[AM05] HfZrO4 (hafnium zirconium oxide) (Cmmm), (100) surface, t_film = 3.4 Å (remark: doubtful: it includes the strain energy of another functional's geometry): surface energy = 2.09 J/m2
[MACE-MPA-0 (machine-learned potential)] cubic CsO4Cl (F-43m), (001) surface, t_film = 4.0 Å: surface energy = 0.15 J/m2
[DFT (r2SCAN)] Ga6AsP2Sb3 (P31m), (10-10) surface, t_film = 18.7 Å (remark: doubtful: it includes the strain energy of another functional's geometry): surface energy = 0.43 J/m2
[DFT-PBE] ScInN2 (scandium indium nitride) (P4/mmm), (110) surface, t_film = 6.8 Å (remark: doubtful: it includes the strain energy of another functional's geometry): surface energy = 0.88 J/m2
[PET-MAD-S 1.6 (machine-learned potential)] Sn2SSe (R-3m), (11-20) surface, t_film = 4.2 Å: surface energy = 0.12 J/m2
[vdW-DF-C09] hcp Ir, (10-10) surface, t_film = 9.4 Å: surface energy = 3.36 J/m2
[DFT-PBEsol] hexagonal Na3Sb (P63/mmc), (0001) surface, 4.7 Å film: surface energy = 0.30 J/m2
[PET-OMat-S+D3(BJ) (machine-learned potential)] α-PbO2, (100) surface, t_film = 5.1 Å: surface energy = 1.21 J/m2
[PET-MAD-S 1.6 (machine-learned potential)] YScN2 (yttrium scandium nitride) (C2/m), (010) surface, t_film = 5.0 Å: surface energy = 2.78 J/m2
[PET-OMat-S (machine-learned potential)] rock salt YBi, (110) surface, t_film = 8.8 Å: surface energy = 0.87 J/m2
[PET-OMAD-S (machine-learned potential)] KCu3S2 (potassium copper sulfide) (C2/m), (100) surface, t_film = 19.8 Å: surface energy = 0.46 J/m2
[DFT-PBE] Ti-Al compound TiAl2 (Cmmm), (100) surface, t_film = 7.8 Å (remark: doubtful: it includes the strain energy of another functional's geometry): surface energy = 1.82 J/m2
[MACE-MPA-0+D3(BJ) (machine-learned potential)] wolframite-type InTaO4, (010) surface, t_film = 5.8 Å: surface energy = 1.03 J/m2
[DFT-PBE] WGeSi (I4mm), (100) surface, 6.5 Å film (remark: doubtful: it includes the strain energy of another functional's geometry): surface energy = 2.26 J/m2
[rVV10] Ta-Nb-Ru compound TaNbRu2 (P4/mmm), (110) surface, t_film = 4.3 Å (remark: doubtful: it includes the strain energy of another functional's geometry): surface energy = 2.46 J/m2
[DFT (r2SCAN)] CoNiSi4 (cobalt nickel silicide) (R-3m), (11-20) surface, t_film = 7.5 Å: surface energy = 1.71 J/m2
[DFT-PBEsol] AgGaSeTe (P3m1), (11-20) surface, t_film = 7.7 Å (remark: doubtful: the cells may differ in a second way, such as a distortion that only some of them made, so their differences needn't come from the stated change): surface energy = -0.17 J/m2
[DFT (r2SCAN)] CrSi2 (chromium silicide) (I4/mmm), (110) surface, t_film = 6.5 Å (remark: doubtful: it includes the strain energy of another functional's geometry): surface energy = 2.17 J/m2
[DFT-PBEsol] Si3CGe2 (I-4m2), (100) surface, t_film = 7.2 Å: surface energy = 1.00 J/m2
[PET-MAD-S 1.6 (machine-learned potential)] Hf-Re compound HfRe2 (P63/mmc), (10-10) surface, t_film = 13.6 Å: surface energy = 3.09 J/m2
[PET-MAD-S 1.6 (machine-learned potential)] Ra (Im-3m), (110) surface, t_film = 14.3 Å: surface energy = 0.23 J/m2
[SevenNet-l3i5 (machine-learned potential)] CaFCl (P63/mmc), (11-20) surface, 9.8 Å film: surface energy = 0.53 J/m2
[DFT-PBE] β-CuCl, (11-20) surface, t_film = 3.8 Å: surface energy = 0.03 J/m2
[DFT-PBE] Mg2CdHgTe4 (magnesium cadmium mercury telluride) (Cm), (010) surface, t_film = 4.7 Å: surface energy = 0.19 J/m2
[DFT-PBE] Nb2AsP (Pmm2), (100) surface, t_film = 15.2 Å (remark: doubtful: it includes the strain energy of another functional's geometry): surface energy = 2.27 J/m2
[vdW-DF-cx] NaMo3Se3 (sodium molybdenum selenide) (P63/m), (0001) surface, t_film = 6.8 Å (remark: doubtful: it includes the strain energy of another functional's geometry): surface energy = 1.19 J/m2
[DFT (r2SCAN)] In3GaP4 (indium gallium phosphide) (Cm), (010) surface, t_film = 10.2 Å: surface energy = 0.64 J/m2
[DFT (r2SCAN)] MgGeN2 (R3m), (11-20) surface, t_film = 9.6 Å: surface energy = 1.29 J/m2
[PET-OMat-S (machine-learned potential)] PdNiSi2 (palladium nickel silicide) (Pmn21), (100) surface, t_film = 8.5 Å: surface energy = 1.36 J/m2
[PET-OMAD-S (machine-learned potential)] Hf2CN (R-3m), (11-20) surface, t_film = 6.4 Å: surface energy = 3.23 J/m2
[PET-MAD-S 1.6 (machine-learned potential)] InAuSb2 (indium gold antimonide) (R3m), (11-20) surface, t_film = 4.5 Å: surface energy = 0.38 J/m2
[DFT-PBE] m-HfO2, (010) surface, t_film = 7.8 Å (remark: doubtful: it includes the strain energy of another functional's geometry): surface energy = 2.58 J/m2